First-principles data

| Crystal | Space group | Case | Functional | Remark | Result | expt. |
|---|---|---|---|---|---|---|
| Ba2UCu2S5 | C2/m | neutral Cu-on-S antisite (site 1 of 3), 30-atom cell | DFT-HSE06 | doubtful | calculated widest DOS gap near the Fermi level E_F 0.891 eV | - |
| Mg2MnCdS2Te2 | Cm | - | HSE12s | - | net magnetic moment μ 0.62 μ_B/atom | - |
| IrSbAs | No. 14 | - | TASK | - | calculated band gap 1.06 eV | IrSbAs (phase not stated): band gap = 0.4 eV (ceramic, thermal gap, approximate, from data up to 800 K, resistivity vs temperature) |
| Ba2MoWO6 | Fm-3m | - | LAK | - | enthalpy of formation -2.74 eV/atom | - |
| Zr2Ti4MoN7 | No. 12 | (0 0 1) surface, 13.5 Å thick | AM05 | - | vacuum work function 1.81 eV | - |
| NbIr | No. 123 | (1 0 1) surface, 9.1 Å thick | r²SCAN+SOC | doubtful: it includes the strain energy of another functional's geometry | surface formation energy 2.47 J/m² | - |
| Sc4RhNi2 | No. 166 | (0001) surface, 7.2 Å thick | TASK | - | calculated band gap 0.00 eV | - |
| Mg2Sc2Ag3 | No. 166 | - | PET-OMat-S (machine-learned potential) | - | average volume per atom 21.1 A^3/atom | - |
| Zr5TiPt4Ni2 | No. 6 | - | MACE-MPA-0 (machine-learned potential) | doubtful: the cell and its end members may not have kept one structure | enthalpy of mixing ΔH_mix from the P21/m end members Ti3Pt2Ni and Zr3Pt2Ni 7.95 meV per atom | - |
| TaVFe2P2 | Pmn21 | - | DFT-PBEsol | - | electronic density of states near the Fermi level (within about 0.4 eV) 0.658 states/eV per atom; enthalpy of mixing ΔH_mix from the Pnma end members VFeP and TaFeP 7.207 meV per atom | - |
| TiSi3C4 | No. 156 | P replacing C (site 4 of 8), 12.5% P doping | DFT-PBEsol | doubtful | total spin magnetic moment of the cell 0.216 μ_B; largest on-site spin moment 0.049 μ_B | - |
| In4Al4P6SbAs | No. 8 | - | DFT-r2SCAN | doubtful | electron band mass 0.33 m0 | - |
| PtPd2Au | No. 12 | - | PET-OMat-S (machine-learned potential) | - | lowest optical phonon frequency at Γ (imaginary shown as negative) 47.05 cm^-1 | - |
| Mg2Sc2Pt3 | No. 166 | (11-20) surface, 9.1 Å thick | DFT-HSE06 | - | vacuum work function 3.75 eV | - |
| KRb3Ge2I8 | No. 38 | - | DFT-HSE06 | - | volumetric mass density 3.811 g cm⁻³; mean nearest-neighbour (NN) spacing 3.156 angstrom; lattice parameter along the a axis 8.304 angstrom; lattice constant b 8.303 angstrom; unit-cell edge length c 18.40 angstrom; average distance d_avg from Rb to the 9 nearest atoms 3.997 angstrom | - |
| AgAlS2 | P3m1 | Bi substituting for S (4-fold site), 12.5% Bi | DFT-HSE06 | doubtful | total spin magnetic moment of the cell 0.000 μ_B; largest on-site spin moment 0.000 μ_B | - |